bare TiN(100) versus amorphous Si3N4 with 4.3 NH2 and 4.3 NH per nm², initial uptake of bis(cyclopentadienyl)ruthenium after the inhibitor pyridine (100 Pa; a full layer wherever it stays), precursor at 10 Pa | transition-state theory on rev-vdW-DF2//r²SCAN+rVV10 (no better than guessing on published processes) (remark: this method missed its lab check on sticking probabilities; first steps on ideal surfaces, not a film's selectivity; one patch of a glass that a learned potential made; the slab has a lower form; this approach missed its lab check on selectivity; uptake on TiN(100) may be too low) | log10 of the uptake rate on TiN(100) over that on Si3N4 at 150 °C: -21.8 | log10 of the uptake rate on TiN(100) over that on Si3N4 at 250 °C: -17.5 | log10 of the uptake rate on TiN(100) over that on Si3N4 at 350 °C: -14.5